First-principles data

At the DFT-r2SCAN level, an O atom (bonded to 1 In and 2 Ga; 2.55 Å from the defect) at an O vacancy holding one H (charge -1; as H on metal; the missing O was bonded to 1 In, 1 Ga and 1 Zn; nearest metals Zn at 1.5 Å, Ga at 1.9 Å, In at 2.2 Å, Zn at 2.7 Å and In at 3.1 Å) in low-density a-InGaZnO4 model with ρ = 5.24 g·cm⁻³ (remark: not checked against measurements; a learned potential made the glass; metals trap two of the electrons, and in HSE06 such forms are almost never as stable as charge +1; without the cell's charged background, about 0.2 eV higher per unit of positive charge; with the core hole its sign may differ) shows an initial-state oxygen 1s core-electron binding energy minus its mean value in the film without defects of -0.21 eV and an O 1s binding energy shift without final-state effects, relative to the same atom in the absence of the defect of -0.37 eV. According to DFT-r2SCAN, an O atom (bonded to 2 In, 1 Ga and 1 Zn; 2.86 Å from the defect) at an O vacancy holding two H (charge 0; as two H on metals; the missing O was bonded to 1 In, 1 Ga and 1 Zn; nearest metals Zn at 1.9 Å, Ga at 1.9 Å, In at 2.3 Å, Zn at 3.4 Å and Zn at 3.5 Å) in amorphous In-Ga-Zn oxide (In:Ga:Zn = 5:1:6) (remark: not checked against measurements; a learned potential made the glass; with the core hole its sign may differ) has an initial-state oxygen 1s core-electron binding energy minus its mean value in the film without defects of 0.16 eV and an O 1s binding energy shift without final-state effects, relative to the same atom in the absence of the defect of 0.04 eV. At the DFT-r2SCAN level, an O atom (bonded to 1 In and 3 Ga; to 1 In and 2 Ga without the defect; 3.47 Å from the defect) at an O vacancy (charge +2; the missing O was bonded to 1 In and 2 Ga; nearest metals Ga at 2.4 Å, In at 2.5 Å, Ga at 2.9 Å, Ga at 2.9 Å and Ga at 3.3 Å) in amorphous In-Ga-Zn oxide (In:Ga:Zn = 1:4:1) (remark: not checked against measurements; a learned potential made the glass; without the cell's charged background, about 0.2 eV higher per unit of positive charge; with the core hole its sign may differ) shows an initial-state oxygen 1s core-electron binding energy minus its mean value in the film without defects of 0.47 eV and an O 1s binding energy shift without final-state effects, relative to the same atom in the absence of the defect of 0.33 eV. According to DFT-r2SCAN, an O atom (bonded to 4 Zn; 3.34 Å from the defect) at an O vacancy holding one H (charge +1; as H on metal; the missing O was bonded to 4 Zn; nearest metals Zn at 1.8 Å, Zn at 1.9 Å, Zn at 1.9 Å, Zn at 2.7 Å and Ga at 3.8 Å) in non-crystalline Ga-Zn oxide of metal composition Ga:Zn = 1:5 (remark: not checked against measurements; a learned potential made the glass; without the cell's charged background, about 0.2 eV higher per unit of positive charge; with the core hole its sign may differ) has an initial-state oxygen 1s core-electron binding energy minus its mean value in the film without defects of 0.52 eV and an O 1s binding energy shift without final-state effects, relative to the same atom in the absence of the defect of 0.12 eV. At the DFT-r2SCAN level, an O atom (bonded to 2 In and 1 Zn; 3.70 Å from the defect) at an O vacancy holding one H (charge -1; as H on metal; the missing O was bonded to 3 In; nearest metals In at 2.0 Å, In at 2.0 Å, In at 2.2 Å, In at 3.3 Å and In at 3.8 Å) in non-crystalline In-Zn oxide of metal composition In:Zn = 2:1 (remark: not checked against measurements; a learned potential made the glass; the structure isn't a minimum in HSE06; it may ionize in a larger cell; metals trap two of the electrons, and in HSE06 such forms are almost never as stable as charge +1; includes a lasting rearrangement of the glass; without the cell's charged background, about 0.2 eV higher per unit of positive charge; with the core hole its sign may differ) shows an initial-state oxygen 1s core-electron binding energy minus its mean value in the film without defects of -0.23 eV and an O 1s binding energy shift without final-state effects, relative to the same atom in the absence of the defect of -0.13 eV. At the DFT-r2SCAN level, an O atom (bonded to 1 Ga and 2 Zn; 3.13 Å from the defect) at interstitial H (charge -1; as a hydroxyl; nearest metals Zn at 2.6 Å, Zn at 2.6 Å, Ga at 2.6 Å, Ga at 2.6 Å and In at 2.9 Å) in In-Ga-Zn oxide (amorphous, 1:1:2 metal atomic ratio) (remark: not checked against measurements; a learned potential made the glass; metals trap two of the electrons, and in HSE06 such forms are almost never as stable as charge +1; includes a lasting rearrangement of the glass; without the cell's charged background, about 0.2 eV higher per unit of positive charge; with the core hole its sign may differ) shows an initial-state oxygen 1s core-electron binding energy minus its mean value in the film without defects of -0.55 eV and an O 1s binding energy shift without final-state effects, relative to the same atom in the absence of the defect of -0.13 eV. At the DFT-r2SCAN level, an O atom (bonded to 4 In; 3.25 Å from the defect) at an O vacancy holding two H (charge +2; as one H on metal and a hydroxyl; the missing O was bonded to 4 In; nearest metals In at 2.0 Å, In at 2.1 Å, In at 2.7 Å, In at 2.8 Å and In at 3.8 Å) in In2O3 in the amorphous state (remark: not checked against measurements; a learned potential made the glass; without the cell's charged background, about 0.2 eV higher per unit of positive charge; with the core hole its sign may differ) shows an initial-state oxygen 1s core-electron binding energy minus its mean value in the film without defects of 0.10 eV and an O 1s binding energy shift without final-state effects, relative to the same atom in the absence of the defect of 0.01 eV. According to DFT-r2SCAN, an O atom (bonded to 1 In and 3 Zn; 3.58 Å from the defect) at an O vacancy holding one H (charge +1; as H on metal; the missing O was bonded to 2 In and 2 Zn; nearest metals Zn at 2.0 Å, Zn at 2.1 Å, In at 2.1 Å, In at 2.4 Å and Zn at 3.4 Å) in non-crystalline In-Zn oxide of metal composition In:Zn = 1:2 (remark: not checked against measurements; a learned potential made the glass; without the cell's charged background, about 0.2 eV higher per unit of positive charge; with the core hole its sign may differ) has an initial-state oxygen 1s core-electron binding energy minus its mean value in the film without defects of 0.58 eV and an O 1s binding energy shift without final-state effects, relative to the same atom in the absence of the defect of 0.22 eV. According to DFT-r2SCAN, an O atom (bonded to 3 Ga; 3.83 Å from the defect) at interstitial H (charge -1; as a hydroxyl; nearest metals Zn at 2.3 Å, Ga at 2.4 Å, Ga at 2.4 Å, In at 2.8 Å and In at 2.9 Å) in In-Ga-Zn oxide (amorphous, 2:2:1 metal atomic ratio) (remark: not checked against measurements; a learned potential made the glass; it may ionize in a larger cell; metals trap two of the electrons, and in HSE06 such forms are almost never as stable as charge +1; without the cell's charged background, about 0.2 eV higher per unit of positive charge; with the core hole its sign may differ) has an initial-state oxygen 1s core-electron binding energy minus its mean value in the film without defects of 0.25 eV and an O 1s binding energy shift without final-state effects, relative to the same atom in the absence of the defect of -0.26 eV. According to DFT-r2SCAN, an O atom (bonded to 2 In and 1 Zn; to 2 In and 2 Zn without the defect; 2.70 Å from the defect) at interstitial H (charge -1; as H on metal; nearest metals Zn at 1.6 Å, Zn at 1.7 Å, Zn at 2.7 Å, Zn at 2.7 Å and Zn at 2.8 Å) in non-crystalline In-Zn oxide of metal composition In:Zn = 1:5 (remark: not checked against measurements; a learned potential made the glass; usually not the lowest form at this charge; without the cell's charged background, about 0.2 eV higher per unit of positive charge; with the core hole its sign may differ) has an initial-state oxygen 1s core-electron binding energy minus its mean value in the film without defects of -0.20 eV and an O 1s binding energy shift without final-state effects, relative to the same atom in the absence of the defect of -0.51 eV. At the DFT-r2SCAN level, an O atom (bonded to 2 In, 1 Ga and 1 Zn; 3.01 Å from the defect) at interstitial H (charge +1; as a hydroxyl; nearest metals In at 2.5 Å, Ga at 2.7 Å, In at 2.7 Å, In at 2.8 Å and In at 3.1 Å) in amorphous In-Ga-Zn oxide (In:Ga:Zn = 2:1:1) (remark: not checked against measurements; a learned potential made the glass; without the cell's charged background, about 0.2 eV higher per unit of positive charge; with the core hole its sign may differ) shows an initial-state oxygen 1s core-electron binding energy minus its mean value in the film without defects of 0.38 eV and an O 1s binding energy shift without final-state effects, relative to the same atom in the absence of the defect of 0.08 eV. At the DFT-r2SCAN level, an O atom (bonded to 3 In and 1 Zn; 3.06 Å from the defect) at an O vacancy (charge 0; the missing O was bonded to 2 In and 1 Zn; nearest metals In at 1.7 Å, Zn at 2.0 Å, In at 2.2 Å, In at 3.1 Å and Zn at 3.8 Å) in non-crystalline In-Zn oxide of metal composition In:Zn = 1:1 (remark: not checked against measurements; a learned potential made the glass; with the core hole its sign may differ) shows an initial-state oxygen 1s core-electron binding energy minus its mean value in the film without defects of 0.04 eV and an O 1s binding energy shift without final-state effects, relative to the same atom in the absence of the defect of 0.21 eV.